First-principles data

According to AM05, wurtzite copper iodide (space group No. 186) has a computed E_gap of 1.65 eV. Experimentally, CuI (sphalerite, F-43m) has a band gap of 2.95 eV (298 K, direct).